Task: estimate the r²SCAN result for a (100)-oriented surface of PdCuGa (space group I4mm, tetragonal) (7.7 Å thin film).
Answer: density of states within about 0.2 eV of the Fermi level 0.473 states/eV per atom

Q: What does r²SCAN+SOC give for the (111) surface of Ti6In2N (space group Fm-3m) (14.3 Å film)?
A: The density of states within about 0.2 eV of the Fermi level is 1.182 states/eV per atom.